At the r²SCAN level, O_i in amorphous InGaZnO$_4$ with a low mass density of 5.24 g/cm³ (charge -2, as an oxide ion, with O bonded to Ga at 1.84 Å, Zn at 1.90 Å, In at 2.15 Å) (remark: a learned potential made the glass) shows a highest harmonic wavenumber of the defect's atoms, with the host held of 648 cm-1 and a Bader charge of that O of -1.30 e. According to r²SCAN, O_i in amorphous Ga$_2$O$_3$ (charge -2, as an oxide ion, with O bonded to Ga at 1.82 Å, Ga at 1.91 Å, Ga at 2.05 Å) (remark: a learned potential made the glass) has a highest harmonic wavenumber of the defect's atoms, with the host held of 625 cm-1 and a Bader charge of that O of -1.31 e. At the r²SCAN level, a-InGaZnO (In:Ga:Zn = 3:1:1) with one O atom replaced by Cl (charge +1, as a chloride ion, with Cl bonded to Ga at 2.23 Å, In at 2.69 Å) (remark: a learned potential made the glass) shows a highest harmonic wavenumber of the defect's atoms, with the host held of 307 cm-1 and a Bader charge of that Cl of -0.61 e.